Simulation summary

When beta-silver aluminium oxide (010) (10.3-Å-thick slab) is calculated with GGA-PBE, the ionisation energy is 5.81 eV.
We ran rev-vdW-DF2 on a (001) surface slab of lead sulphide (thickness ~12 Å, Cd replacing the outermost Pb atoms) and found that its ionisation energy is 5.02 eV.
When silicon(IV) oxide (100) (space group I41/amd, #141) (5.3-Å-thick slab) is calculated with PBE0@PBE, the ionisation energy is 8.70 eV. In experiments on SiO2 (amorphous), the ionisation energy is 9.4 eV.
We ran LDA on ordered Cd0.5Zn0.5Se (11-20) (space group P3m1, #156) (4.1-Å-thick slab) and found that its ionisation energy is 6.05 eV.
When rhombohedral lithium metaniobate (11-20) (space group R3c, #161) (10.1-Å-thick slab) is calculated with LDA, the ionisation energy is 7.29 eV.
When GaAlS3 (010) (space group Cc, #9) (12.8-Å-thick slab) is calculated with GGA-PBEsol, the ionisation energy is 6.44 eV.
When the (110) surface of Mg3ZnO4 (space group P4/mmm) (10.6 Å film) is calculated with GGA-PBE, the ionisation energy is 4.83 eV.
When a nanosheet of TiSSe (space group P63mc, #186) (1L nanosheet) is calculated with LDA, the ionisation energy is 6.39 eV.
When a sheet of Bi2S2Se is calculated with GGA-PBEsol (remark: doubtful), the ionisation energy is 6.03 eV.
When rock-salt lead monotelluride (001) (space group Fm-3m, #225) (13.1-Å-thick slab) is calculated with r²SCAN+rVV10, the ionisation energy is 4.84 eV. When PbTe (Fm-3m) is measured, the ionisation energy is 5 eV (sum of gap and electron affinity).
When ordered Mg0.6Zn0.4O (100) (space group C2/m, #12) (4.3-Å-thick slab) is calculated with GGA-PBE, the ionisation energy is 4.17 eV.
When tin(IV) oxide (0001) (space group P3121, #152) (10.4-Å-thick slab) is calculated with GGA-PBE, the ionisation energy is 7.45 eV. When SnO2 (P42/mnm) is measured, the ionisation energy is 8.6 eV.